DFT results

Task: estimate the r2SCAN result for NbAs2 (C2/m, monoclinic) (started as C2).
Answer: shortest distance from Nb to another atom 2.670 Å